- HgCdTe2 (space group P-4m2, No. 115): Stillinger-Weber (force field) energy of mixing from CdTe and HgTe in the F-43m structure 0.020 meV/atom